Calculated properties

r2SCAN gives Fe<sub>5</sub>Pt<sub>6</sub>Ga (Immm) a Ga-site V<sub>zz</sub> of 1.90 ×10²¹ V/m², an asymmetry parameter of the electric field gradient at Ga of 0.57, a Ga NQCC (absolute value) of 7.87 MHz and a highest pure quadrupole resonance frequency of gallium of 4.14 MHz.
r2SCAN+rVV10 predicts that Rb<sub>3</sub>Hg<sub>2</sub>Br<sub>5</sub>Cl<sub>2</sub> (I4/mmm) has a Cl-site V<sub>zz</sub> of 11.8 ×10²¹ V/m², an asymmetry parameter of the electric field gradient at Cl of 0.00, a Cl NQCC (absolute value) of 23.2 MHz and a highest pure quadrupole resonance frequency of chlorine of 11.6 MHz.